Formula  Symmetry  Method  DOS within ~0.2 eV of EF [states/eV per atom]  Modulus of rigidity (Hill average) [GPa]  Young's modulus (Voigt–Reuss–Hill average) [GPa]  Poisson's ratio (Voigt–Reuss–Hill average)  Longitudinal sound speed in the polycrystalline material [km/s]  vt (polycrystal) [km/s]
Sc3In5  Cmmm  DFT-r2SCAN  0.512  38.87  98.26  0.264  4.306  2.439